Calculated properties

At the DFT (PBEsol) level, TaCoCuAl (F-43m) shows a lowest optical phonon at the zone centre (negative if imaginary) of 144.0 cm⁻¹. According to MACE-MPA-0 (machine-learned potential), MgAuP (P3m1, #156) has a lowest optical phonon at the zone centre (negative if imaginary) of 46.77 cm⁻¹. At the DFT (PBEsol) level, TiNiCu2 (P21/m) shows a lowest optical phonon at the zone centre (negative if imaginary) of 107.9 cm⁻¹. At the PET-OMat-S (machine-learned potential) level, Cu7Al6 (R-3m, #166) shows a lowest optical phonon at the zone centre (negative if imaginary) of 49.47 cm⁻¹.